crystal  space group  case  theory  remark  result  measured
monoclinic Sr₂SnPbSi  Pm, No. 6  ε_biax = +1.2% in the (010) plane  optB88-vdW  -  density of states N(E) averaged over approximately EF ± 0.2 eV 0.506 states/eV per atom; strain-induced change in total energy 2.172 meV per atom; mean in-plane stress σ∥ (positive = tensile) 0.707 GPa  -
orthorhombic Cd₂Ag₃  Immm, No. 71  under uniaxial strain of -4.5% in the [001] direction, other dimensions fixed  DFT-PBEsol  -  density of states N(E) averaged over approximately EF ± 0.2 eV 0.275 states/eV per atom; strain-induced change in total energy 20.20 meV per atom; uniaxial tensile stress (negative in compression) -8.534 GPa  -
tetragonal YRh₂Sn  I4/mmm, No. 139  -  LDA+SOC  -  density of states N(E) averaged over approximately EF ± 0.2 eV 0.442 states/eV per atom; avg. Fermi velocity vF 4.878 10⁵ m/s  -
cubic Ca₄Au  Pm3̄m, No. 221  -  MS2  -  density of states N(E) averaged over approximately EF ± 0.2 eV 0.995 states/eV per atom  -
orthorhombic PrIrPt  Imma, No. 74  under uniaxial strain of -1% in the [100] direction  DFT (LDA)  -  density of states N(E) averaged over approximately EF ± 0.2 eV 3.284 states/eV per atom; spin polarization near EF 76.90 %; maximum spin magnetic moment on a single atom 1.938 μB  -
cubic Hf₃Ge  Pm3̄m, No. 221  -  r2SCAN+rVV10  -  density of states N(E) averaged over approximately EF ± 0.2 eV 0.719 states/eV per atom; avg. Fermi velocity vF 4.116 10⁵ m/s  -
half-Heusler MgPtSn  -  -  MS-PBEl  -  density of states N(E) averaged over approximately EF ± 0.2 eV 0.423 states/eV per atom; avg. Fermi velocity vF 9.739 10⁵ m/s  -
tetragonal ScTiRh  P4/nmm, No. 129  lattice parameters set to ScTiCu values  BEEF-vdW  -  density of states N(E) averaged over approximately EF ± 0.2 eV 1.102 states/eV per atom  -
rhombohedral La₂RuCu₃  R3̄m, No. 166  -  DFT-HSE06  -  density of states N(E) averaged over approximately EF ± 0.2 eV 0.477 states/eV per atom  -
tetragonal La₃InO  P4/mmm, No. 123  -  DFT-PBEsol  -  density of states N(E) averaged over approximately EF ± 0.2 eV 0.804 states/eV per atom; Voigt–Reuss–Hill shear modulus 31.30 GPa; E_Hill 80.81 GPa; stiffness matrix element C11 95.19 GPa; stiffness matrix element C12 43.88 GPa; stiffness matrix element C13 51.40 GPa  -
MgNiCuZn  F-43m  at 5 GPa  SCAN  -  density of states N(E) averaged over approximately EF ± 0.2 eV 0.395 states/eV per atom; avg. Fermi velocity vF 8.098 10⁵ m/s  -
orthorhombic Sr₂AgMg  Amm2, No. 38  lattice parameters set to Sr₂AgZn values  DFT-PBEsol  -  density of states N(E) averaged over approximately EF ± 0.2 eV 0.714 states/eV per atom; avg. Fermi velocity vF 4.066 10⁵ m/s; isotropically averaged Drude plasma energy 3.654 eV; direction-averaged resistivity scaling figure of merit (ρ0λ) 20.40 10⁻¹⁶ Ω m²  -
monoclinic WTaAl₆  C2/m, No. 12  -  DFT-PBEsol  -  density of states N(E) averaged over approximately EF ± 0.2 eV 0.407 states/eV per atom; Voigt–Reuss–Hill shear modulus 94.85 GPa; E_Hill 233.8 GPa; isotropic Poisson ratio (VRH) 0.232; longitudinal sound speed in the polycrystalline material 6.156 km/s; S-wave velocity of the polycrystalline material 3.635 km/s  -
tetragonal Mn₂CdSi  P4/mmm, No. 123  -  optPBE-vdW  -  density of states N(E) averaged over approximately EF ± 0.2 eV 0.635 states/eV per atom; avg. Fermi velocity vF 3.382 10⁵ m/s; spin polarization near EF -43.44 %; maximum spin magnetic moment on a single atom 2.354 μB  -
Mg2Ni3As  R-3m  -  DFT-r2SCAN  -  density of states N(E) averaged over approximately EF ± 0.2 eV 0.514 states/eV per atom  -
cubic LuZrF₆  Fm3̄m, No. 225  -  SCAN  -  density of states N(E) averaged over approximately EF ± 0.2 eV 1.125 states/eV per atom  -
Mn2P  P4/nmm  on the lattice of Mn2As  TASK  -  density of states N(E) averaged over approximately EF ± 0.2 eV 0.598 states/eV per atom; spin polarization near EF -40.55 %; maximum spin magnetic moment on a single atom 4.272 μB  unstrained Mn2P (hexagonal, P-62m): ordered moment = 1.68 μB (for Mn, 4.2 K, Mn II site)
tetragonal CuAuSn  I4/mmm, No. 139  under uniaxial strain of +3% in the [110] direction  DFT-PBEsol  -  density of states N(E) averaged over approximately EF ± 0.2 eV 0.300 states/eV per atom; strain-induced change in total energy 3.454 meV per atom; uniaxial tensile stress (negative in compression) 1.900 GPa  -
1T-manganese diselenide  P3̄m1, No. 164  ε_biax = +0.75% in the (0001) plane  r2SCAN+rVV10  -  density of states N(E) averaged over approximately EF ± 0.2 eV 0.271 states/eV per atom; avg. Fermi velocity vF 4.548 10⁵ m/s; spin polarization near EF 78.83 %; maximum spin magnetic moment on a single atom 3.462 μB; strain-induced change in total energy 0.785 meV per atom; mean in-plane stress σ∥ (positive = tensile) 0.788 GPa  unstrained MnSe2 (pyrite, Pa-3): ordered moment = 5 μB (for Mn)
NbMo5PtAg  Pmm2  -  DFT-PBEsol  -  density of states N(E) averaged over approximately EF ± 0.2 eV 1.045 states/eV per atom; Voigt–Reuss–Hill shear modulus 72.37 GPa; E_Hill 198.2 GPa; isotropic Poisson ratio (VRH) 0.369; longitudinal sound speed in the polycrystalline material 5.472 km/s; S-wave velocity of the polycrystalline material 2.493 km/s  -
orthorhombic Y₂InGe  Amm2, No. 38  lattice parameters set to La₂InGe values  DFT-r2SCAN  -  density of states N(E) averaged over approximately EF ± 0.2 eV 0.675 states/eV per atom; avg. Fermi velocity vF 3.747 10⁵ m/s; isotropically averaged Drude plasma energy 3.148 eV; direction-averaged resistivity scaling figure of merit (ρ0λ) 20.78 10⁻¹⁶ Ω m²  -
TiPdS2  R-3m  -  DFT-r2SCAN  -  density of states N(E) averaged over approximately EF ± 0.2 eV 0.498 states/eV per atom; avg. Fermi velocity vF 2.836 10⁵ m/s; isotropically averaged Drude plasma energy 2.582 eV; basal-plane Drude plasma energy ħω_p 2.412 eV; bare c-axis plasma frequency ωp,c 2.893 eV; direction-averaged resistivity scaling figure of merit (ρ0λ) 27.61 10⁻¹⁶ Ω m²  -
NiAs-type SnCu  P63/mmc  +2% biaxial strain in the (0001) plane  MS-B86bl  -  density of states N(E) averaged over approximately EF ± 0.2 eV 0.327 states/eV per atom; avg. Fermi velocity vF 11.86 10⁵ m/s; mean in-plane stress σ∥ (positive = tensile) 3.481 GPa  -
rhombohedral Ti₂CS  R3m, No. 160  -  SCAN  doubtful: the average over energy may be far from the value at the Fermi level itself, and can even change the other way  density of states N(E) averaged over approximately EF ± 0.2 eV 0.165 states/eV per atom  -